The Ca-Sn pair (Ca_{Ga}–Sn_{Ga}) in α-gallium mononitride (charge +1, spin 1/2, about C1 symmetry, nucleus: Ga with 4 N at 1.92 to 1.96 Å, 1.96 Å from the atom with the most spin) was studied in PBEsol on HSE06 geometries (remark: the isotropic part lacks core polarization), where its A_iso(⁶⁹Ga) equals -58.0 MHz and its b(⁶⁹Ga) (axial hf term, A∥ = a + 2b) equals 2.49 MHz.

A Cd substitutional on Ga (Cd_{Ga}) in monoclinic gallium sesquioxide (charge 0, spin 1/2, on the Ga site with 6 O at a mean 2.00 Å, about C1 symmetry, nucleus: Ga with 6 O at 1.94 to 2.03 Å, 2.02 Å from the atom with the most spin) was studied in DD-PBE0 on HSE06 geometries (remark: the isotropic part lacks core polarization), where its A_iso(⁶⁹Ga) equals -45.5 MHz and its b(⁶⁹Ga) (axial hf term, A∥ = a + 2b) equals 0.17 MHz.

Within hybrid DFT (HSE06), the B-O pair (B_{Ga}–O_{As}) in zinc-blende gallium monoarsenide (F-43m) (charge 0, spin 1/2, about C3v symmetry, nucleus: Ga with 4 As at 2.45 to 2.47 Å, 3.61 Å from the atom with the most spin, mean of 3 alike) (remark: this charge is never the stable one; the isotropic part lacks core polarization) is found to have an A_iso(⁶⁹Ga) of 300 MHz and a b(⁶⁹Ga) (axial hf term, A∥ = a + 2b) of 8.49 MHz.

Within hybrid DFT (HSE06), Ga on Si's site next to Pt on Si's site in diamond cubic Si (Fd-3m) (charge 0, spin 1/2, about Cs symmetry, nucleus: Ga with 3 Si at 2.39 to 2.41 Å and 1 Pt at 2.50 Å, part of the defect, 2.5 Å from the atom with the most spin) (remark: the isotropic part lacks core polarization) is found to have an A_iso(⁶⁹Ga) of -42.8 MHz and a b(⁶⁹Ga) (axial hf term, A∥ = a + 2b) of 3.33 MHz.